DFT results

Q: What does HISS give for monoclinic Mg2Sn2GeO8(100) surface (space group #12) (10.0 Å thick film)?
A: The valence band maximum below the vacuum level is 8.2 eV.

Q: What does HSE give for MoF5 (space group C2/c)?
A: The computed largest energy gap near the Fermi level is 2.998 eV, the computed energy gap between occupied and unoccupied states is 1.877 eV and the largest atomic spin magnetic moment is 0.589 Bohr magnetons.

Q: What does GGA-PBEsol give for a neutral N interstitial in Ti2AlC (space group R-3m) (28-atom cell, from the pure elements)?
A: The defect formation enthalpy ΔH_f is -1.4 eV.

Q: What does GGA-PBEsol give for tetragonal Mg5S4Se (space group #139) (remark: without LO-TO splitting)?
A: The highest Γ-point phonon frequency is 349 cm^-1.

Task: estimate the r²SCAN result for tetragonal Hf4ZrCo5(101) surface (space group #123) (9.2 Å thick film).
Answer: specific surface energy 2.6 J m⁻²

Q: What does r2SCAN+D3(BJ) give for tetragonal ScRu4Sn6(001) surface (space group #121) (14.6 Å thick film)?
A: The density of states N(E) averaged over approximately E_F ± 0.2 eV is 0.454 states/eV per atom.

Task: estimate the PBEsol+DMFT result for neutral V_La in tetragonal LaCo2BP (space group #107) (supercell of 25 atoms).
Answer: largest persistent d-electron local moment in the paramagnet 0.121 Bohr magnetons and maximum equal-time d-shell moment 1.409 Bohr magnetons

Q: What does HSE give for trigonal MoMnGaC(11-20) surface (space group #164) (7.4 Å thick film)?
A: The computed energy gap is 0.0 eV.

Task: estimate the GGA-PBEsol result for neutral V_Al (site 2 of 2) in monoclinic BaAl4O7 (space group #15) (supercell of 48 atoms).
Answer: net μ_spin per cell 3 Bohr magnetons and largest atomic spin magnetic moment 0.581 Bohr magnetons

Task: estimate the r2SCAN+SOC result for orthorhombic ruthenium dinitride(001) surface (space group #58) (6.7 Å thick film).
Answer: work function 3.9 eV

Q: What does GGA-PBEsol give for trigonal CoPt(10-10) surface (space group #164) (9.2 Å thick film) (remark: doubtful: the cells may differ in a second way, such as a distortion that only some of them made, so their differences needn't come from the stated change)?
A: The magnetic moment per atom is 1.1 μB per atom.

Task: estimate the TASK result for the (0001) surface of Sr3As2 (space group P-3m1) (6.7 Å film) (remark: doubtful).
Answer: computed E_g^dir 2.756 eV

Task: estimate the HISS+SOC result for triclinic CsHS2O7(001) surface (space group #2) (8.6 Å thick film) (remark: doubtful: it includes the strain energy of another functional's geometry).
Answer: specific surface energy 0.1 J m⁻²

Task: estimate the HSE result for a (100) film of CsK2Au2 (about 10 Å thick (on the ordered crystal's own axes)).
Answer: computed energy gap 0.0 eV

Task: estimate the HSE result for a neutral Ca vacancy (site 2 of 2) in Ca2YAgSe4 (space group P2/m) (32-atom cell, from the pure elements) (remark: doubtful: it includes the strain energy of another functional's geometry).
Answer: defect formation enthalpy ΔH_f 5.8 eV

Q: What does HSE give for tetragonal FePtCu2 (space group #99)?
A: The magnetic moment per atom is 0.9 μB per atom.